DFT results

| Crystal | Space group | Case | Method | Remark | Result |
|---|---|---|---|---|---|
| amorphous In-Ga-Zn oxide (In:Ga:Zn = 3:1:2) | - | O atom (neighbours Ga at 1.83 Å (which has 5 O), Zn at 1.90 Å (4 O), In at 2.12 Å (6 O)), defect-free, quenched sample 4, 1 eV broadening, energy scale calibrated to ZnO's measured peak | r2SCAN with half a core hole | such values missed their lab check; a learned potential made the glass | onset energy of the oxygen K-edge NEXAFS spectrum at the 0.25 Mb level 532.10 eV; intensity-weighted mean energy of the O K-edge absorption (528–548 eV) 539.11 eV; O K-edge XAS peak position (1st of 3 peaks) 534.3 eV; O K-edge photoabsorption peak location (no. 2 of 3) 539.4 eV; photon energy at the 3rd of 3 O K-edge absorption maxima 543.5 eV |
| bulk Y2O3 | Ia-3 | etch reaction 1/2 Y2O3(s) + 3 Hacac(g) → Y(acac)3(g) + 1.5 H2O(g) | r2SCAN+rVV10 | - | energy of the overall reaction per atom removed -0.24 eV |
| elementary step NH3* + F* → NH2* + HF* on N/Ti-terminated TiN(100) | - | - | r2SCAN+rVV10//rev-vdW-DF2 | the same calculation in rev-vdW-DF2 missed its lab check; freeing the products takes more than this barrier; a lower minimum lies just before the saddle; a reactant or product has no intact minimum | activation barrier from reactants adsorbed at infinite separation 1.87 eV |
| (101) surface of α-cristobalite SiO2 with a single-silanol density of 4.9 nm⁻² | - | Zr atom (bonded to 4 F, and to 2 O of the surface) of intact adsorbed ZrF4, surface coverage 0.61 nm⁻² | HSE06 ΔSCF on r2SCAN+rVV10 geometries | not checked against measurements; less sure for a transition metal in a compound | Zr 3d5/2 chemical shift referenced to the zirconium atom bonded to 4 F in the free ZrF4 molecule -1.42 eV |
| amorphous In-Ga-Zn oxide (In:Ga:Zn = 1:2:1) | - | O atom (neighbours In at 2.06 Å (which has 5 O), In at 2.06 Å (5 O), In at 2.11 Å (5 O)), defect-free, quenched sample 1, 1 eV broadening, energy scale calibrated to ZnO's measured peak | LAK with a full core hole on r2SCAN geometries | such values missed their lab check; a learned potential made the glass | energy of the 5th of 5 peaks in the oxygen K-edge X-ray absorption spectrum 541.2 eV |
| gas-phase dissociative electron attachment e⁻ + SeCl(NMe2) → Se(NMe2)⁻ + Cl | - | - | PBE0-D3(BJ)//ωB97X-D3(BJ) | not checked against measurements | thermodynamic threshold energy at 0 K 1.26 eV |
| the gas-phase dissociative electron attachment e⁻ + SiHCl2 → SiHCl⁻ + Cl | - | - | r2SCAN-D4//ωB97X-D3(BJ) | not checked against measurements | thermodynamic threshold energy at 0 K 2.31 eV |
| near-interface C dangling bond backed by three Si, SiO2 on 4H-SiC(11-20) | - | Δz = 0.9 Å into 4H-SiC from interface 1 | HISS | one site in one model; shallow levels aren't counted | lowest-formation-energy charge state with the Fermi level at the valence band edge of 4H-SiC 0.00 e; equilibrium charge state at EF = EC in 4H-SiC -1 e |
| amorphous In-Ga-Zn-O (In:Ga:Zn = 3:2:1) | - | O atom (bonded to 1 In, 1 Ga and 1 Zn; 3.78 Å from the defect) at an O vacancy (charge 0; the missing O was bonded to 2 In and 1 Zn; nearest metals In at 1.6 Å, In at 2.3 Å, Ga at 2.8 Å, Zn at 2.9 Å and Ga at 3.4 Å) | HSE06 on r2SCAN geometries | such values missed their lab check; a learned potential made the glass | electric quadrupole coupling constant C_Q of the O-17 nucleus -3.69 MHz |
| D022 NbPd3 | I4/mmm | r2SCAN structure | LAK + Boltzmann transport with a constant mean free path | the same calculation in r2SCAN missed its lab check | initial slope dρ_H/dB of the ordinary Hall resistivity for B ∥ a at 295 K (negative if electron-like) 0.726 ×10⁻¹⁰ m³/C; weak-field ordinary Hall constant at 295 K for a c-axis field (positive if hole-like) 0.187 ×10⁻¹⁰ m³/C; direction-averaged ordinary low-field Hall coefficient RH at 295 K (negative for electrons) 0.546 ×10⁻¹⁰ m³/C |
| iridium (Ir) | No. 225 | substitutional Se solute on the Ir site at a coherent (111) twin boundary | PBEsol on r2SCAN geometries | not checked against measurements; a lower structure may be missing | E_seg at the site nearest the fault plane, negative for binding -0.173 eV |
| borosilicate glass with an atomic ratio B:Si = 4:15 (modeled as Si30B8O72) | - | reaction B-O + H2O → B-OH + H-O of one molecule with one B-O bond, molecule still unreacted next to one typical bond of 1.36 Å, first shell of 3 O around the attacked B and 1 B + 1 Si around the departing O, whose bond angle is 150° | r2SCAN+rVV10 | the glass is a bond-switching model | Bader charge on the attacked B atom 2.46 e; net atomic charge of the leaving O from Bader analysis -1.64 e; AIM charge on the oxygen atom from the reactant molecule -1.31 e; net atomic charge of the transferred H from Bader analysis 0.66 e |
| InGaZnO4 with an amorphous structure | - | Zn atom (bonded to 5 O; to 4 O without the defect; 2.74 Å from the defect) at interstitial H (charge -1; as a hydroxyl; nearest metals Ga at 2.5 Å, Zn at 2.7 Å, In at 3.0 Å, In at 3.2 Å and Zn at 3.6 Å) | LAK on r2SCAN geometries | such values missed their lab check; a learned potential made the glass; metals trap two of the electrons, and in HSE06 such forms are almost never as stable as charge +1; includes a lasting rearrangement of the glass | QCC C_Q for Zn-67 20.7 MHz |
| monoclinic hafnium(IV) oxide | - | Se replacing O (Se_O), 0 charge state, on the oxygen site with 3 hafnium neighbors between 2.04 and 2.14 Å | r2SCAN | - | QTAIM charge of a single Hf atom 2.9 Å away from the defect centre 2.63 e; QTAIM charge of a single O atom 3.0 Å away from the defect centre -1.35 e; QTAIM charge of a single O atom 3.1 Å away from the defect centre -1.30 e; QTAIM charge of a single Hf atom 3.2 Å away from the defect centre 2.65 e; QTAIM charge of a single O atom 3.2 Å away from the defect centre -1.30 e; QTAIM charge of a single Hf atom 3.4 Å away from the defect centre 2.65 e |
| short-circuited Re(0001)/ZrO2(001)/Re(0001) capacitor with a polar Pca2_1 film | - | 8 cation planes thick, hcp Re strained to fit the film, abrupt single-domain model, polarization counted from cubic fluorite, planes counted from the interface that the polarization points away from | r2SCAN+rVV10 | not checked against measurements; the electrode is strained by up to 6.0% | out-of-plane polar off-centering of cations relative to anions in cation plane 2 0.30 Å; out-of-plane polar off-centering of cations relative to anions in cation plane 3 0.32 Å; out-of-plane polar off-centering of cations relative to anions in cation plane 4 0.33 Å; out-of-plane polar off-centering of cations relative to anions in cation plane 5 0.33 Å; out-of-plane polar off-centering of cations relative to anions in cation plane 6 0.34 Å; out-of-plane polar off-centering of cations relative to anions in cation plane 7 0.34 Å |
| reactant adduct in the vapor-phase ligand-exchange step InCl3 + Zn(C2H5)2 → In(C2H5)Cl2 + Zn(C2H5)Cl | - | spin multiplicity 1 | ωB97X-D3(BJ) | - | Zn–Cl separation for the bond created by the reaction 3.00 Å; Zn-Cl MBO (bond formed on reaction) 0.10 |
| the aqueous cleavage of the Si-N bond of Si(NHSiH3)2F-NHSiH3 (a cluster model of silicon nitride) by H2SO4 | - | 3 further explicit waters, etchant at 1 mol/L, its parts already together, an alternative to the lowest path found, associative path | ωB97M-V/SMD//B3LYP-D4 | this method missed its lab check; ωB97M-V's Si-N barriers are far below those from measured etch rates | Gibbs energy of activation at 25 °C taken as the largest increase from the reactants or any preceding minimum 41.6 kJ/mol |
| the gas-phase dissociative ionization e⁻ + HfCp2F → HfCpF + Cp⁺ + 2 e⁻ | - | - | r2SCAN-D4//ωB97X-D3(BJ) | not checked against measurements | thermodynamic threshold energy at 0 K 12.66 eV |
| Si(111), with one H on each top Si atom | - | Si atom (in C3H9Si; bonded to 3 C, and to Si of the surface) of the adsorbed product of the step Si-H* + SiMe3(NMe2) → Si-SiMe3* + HNMe2, coverage 0.87 per nm² | HSE06 ΔSCF on r2SCAN+rVV10 geometries | its lab check passed, but had no case like this; the product may have lower forms | Si 2p3/2 core-electron binding energy (CEBE) from the adsorbate-free substrate's vacuum level on a scale anchored to one measured line 104.58 eV; binding energy offset of the silicon 2p3/2 photoemission peak from the substrate's own peak 0.51 eV |
| [Pt(NH3)3(H2O)]^2+ + NH3 <=> [Pt(NH3)4]^2+ + H2O (aqueous) | - | - | DLPNO-CCSD(T)/CBS//B3LYP-D4 plus ωB97M-V/SMD solvation with no outer waters | the same calculation in ωB97M-V/SMD missed its lab check; the method's mean absolute error on like measurements is 9.5 log units | log₁₀ K_bind (25 °C) 12.6 |
| the reaction Al(CH3)Cl* → AlCl* + CH3* on Al/Ir-terminated IrAl(110) | - | - | harmonic transition-state theory on optB88-vdW//rev-vdW-DF2 | the same calculation in rev-vdW-DF2 missed its lab check on barriers; no saddle was found on the path | log₁₀ of the forward rate constant kf (s⁻¹) at 200 °C 7.3; log₁₀ of the forward rate constant kf (s⁻¹) at 300 °C 8.2; log₁₀ of the forward rate constant kf (s⁻¹) at 400 °C 8.9; base-10 logarithm of the per-site reverse rate constant in s⁻¹ at 300 °C and unit coverages 7.8 |
| indium gallium oxide (amorphous, 1 In per 5 Ga) | - | O atom (bonded to 3 Ga; 2.91 Å from the defect) at an O vacancy holding two H (charge 0; as two H on metals; the missing O was bonded to 3 Ga; nearest metals Ga at 2.0 Å, Ga at 2.0 Å, Ga at 2.5 Å, Ga at 3.2 Å and Ga at 3.6 Å) | LAK on r2SCAN geometries | such values missed their lab check; a learned potential made the glass | electric quadrupole coupling constant C_Q of the O-17 nucleus 4.47 MHz |
| interstitial O in amorphous In-Zn oxide (In:Zn = 5:1) | - | at a site where it rests at charge 0 as a peroxide ion, with O bonded to Zn at 1.95 Å, In at 2.36 Å, and O bonded to Zn at 2.12 Å, In at 2.15 Å | HISS | a learned potential made the glass; not checked against measurements, and a related check on crystals missed; one site in one model | transition level (0/−2) below Ec 0.67 eV; transition level (0/−2) above Ev 2.14 eV |
| tetragonal P42/nmc Hf0.5Zr0.5O2 with Eu substituting 18.8% of the cation sites and charge-compensating vacancies on 4.69% of the O sites | - | σ = 0, single SQS configuration, Hf13Zr13Eu6O61 | r2SCAN+rVV10 | the tetragonal cell is distorted, and is tetragonal only on average; nearer to cubic than to tetragonal | Born effective charge Z* of Eu (average) 4.05 e; Born effective charge Z* of Hf (average) 5.25 e; Born effective charge Z* of Zr (average) 5.35 e; Born effective charge Z* of O (average) -2.66 e |
| dimolybdenum nitride (Mo2N) | No. 141 | Ti replacing Mo (Ti_Mo) | PBEsol on r2SCAN geometries | not checked against measurements; the host's order may not be its lowest; the perfect host can distort, which makes this less sure; may not be converged with the cell's size | solution energy of Ti relative to bulk Ti and bulk Mo -2.23 eV |
| β-Si3N4 | P63/m | interstitial H, net spin 1 μB at charge 0 and 0 μB at charge -1, in a metastable form at charge 0 | HISS | one charge is never the lowest (negative U); such values missed their lab check | vertical emission energy for radiative electron capture at charge state 0 2.22 eV; vertical photoionisation energy for electron release from charge state -1 5.90 eV; classical (Franck-Condon) emission energy for radiative hole capture at charge -1 0.72 eV; vertical photoionization energy for hole emission from charge state 0 4.40 eV |
| surface reaction TiI4(ads) + SiH3(ads) → TiI3(ads) + SiH3I(ads) on Si/Ti-terminated Ti5Si3(0001) | - | - | harmonic transition-state theory on r2SCAN+rVV10//rev-vdW-DF2 | the same calculation in rev-vdW-DF2 missed its lab check on barriers; run without spin, with rev-vdW-DF2's change with spin added; the program warned about an electronic state | log10 k_fwd (s⁻¹ per site, unit coverages) at 200 °C 0.1; log10 k_fwd (s⁻¹ per site, unit coverages) at 300 °C 2.2; log10 k_fwd (s⁻¹ per site, unit coverages) at 400 °C 3.6 |
| amorphous In-Ga-Zn-O (In:Ga:Zn = 5:1:3) | - | O atom (bonded to 2 In and 1 Ga at 1.91 to 2.15 Å), quenched sample no. 3, free of defects | LAK on r2SCAN geometries | such values missed their lab check; a learned potential made the glass | electric quadrupole coupling constant C_Q of the O-17 nucleus 4.89 MHz |
| CaF2(111) | - | reaction Ca* + 2 F* + Sn(acac)2(g) → Ca vacancy + CaF(acac)(g) + SnF(acac)(g) at a top Ca atom (originally bonded to 7 F), 1.52 nm² cell | r2SCAN+rVV10 | this method missed its lab check on which materials etch | energy of the overall reaction per atom removed 5.72 eV |
| third transition state in the aqueous cleavage of the Si-N bond of Si(NHSiH3)2F-NHSiH3 (a cluster model of silicon nitride) by F⁻ with NH4⁺ | - | 3 further explicit waters, etchant at 1 mol/L, its parts already together, associative path; at this point: Si-N breaks | B3LYP-D4/C-PCM | - | Si-N bond distance (bond to the leaving group) 2.608 Å; abs(ν_imag) 93 cm^-1 |
| isolated neutral Ne–Tc diatomic system | - | lowest state identified, spin-unrestricted SCF | scalar-relativistic r2SCAN | - | number of spin-up minus spin-down electrons with the atoms 1.1 Å apart 1; number of spin-up minus spin-down electrons with the atoms 1.2 Å apart 3; number of spin-up minus spin-down electrons with the atoms 1.3 Å apart 3; number of spin-up minus spin-down electrons with the atoms 1.4 Å apart 3; number of spin-up minus spin-down electrons with the atoms 1.5 Å apart 3; number of spin-up minus spin-down electrons with the atoms 1.6 Å apart 3 |
| the gas-phase dissociative electron attachment e⁻ + InBr2I → InBrI⁻ + Br | - | - | ωB97M-V//ωB97X-D3(BJ) | not checked against measurements | thermodynamic threshold energy at 0 K -0.21 eV |